Simulation summary

Compound, Space group, lab value, Theory, Result
Ni2FeO2(BO3), Pbam, density 5.19 g/cm³ (bonaccordite), r²SCAN, ρ 5.23 g cm⁻³; energy above the lowest-energy combination of other phases -8 meV per atom; E_coh 5.55 eV/atom
Sm2SbN, P4/nmm, -, r²SCAN, ρ 7.42 g cm⁻³; energy above the lowest-energy combination of other phases 35 meV per atom; density of states at the Fermi level 0.098 per eV per atom
TaBeP, Pnma, -, r²SCAN, ρ 9.79 g cm⁻³; energy above the lowest-energy combination of other phases 236 meV per atom; E_coh 5.52 eV/atom; density of states at the Fermi level 0.13 per eV per atom
MnPdF6, R-3, -, r²SCAN, ρ 4.70 g cm⁻³; E_coh 3.79 eV/atom